* amorphous HfO₂ with 6.7×10¹⁴ OH/cm², tetrakis(dimethylamido)hafnium adsorbed on a full inhibitor layer of phenylphosphonic acid (bound by PhPO3H2 + OH* → PC6H5O3* + H* + H2O; 3.3 per nm²), at a gas pressure of 10 Pa, in a 1.19 nm² simulation cell: transition-state theory on ωB97M-V//r2SCAN+rVV10 (remark: not checked against measurements; one patch of a glass that a learned potential made; with estimated vibrations) log10 of the equilibrium fractional coverage by the intact molecule, ignoring reactions (250 °C) -4.8
* TiN (100), bare, H2 adsorbed on a full inhibitor layer of butanoic acid (bound by nPrCOOH → C4H7O2* + ½ H2; 5.6 per nm²), at a gas pressure of 10 Pa, in a 1.78 nm² simulation cell: transition-state theory on r2SCAN+rVV10 (remark: this method missed its lab check on layers' densities and losses) log10 of the equilibrium fractional coverage by the intact molecule, ignoring reactions (250 °C) -7.2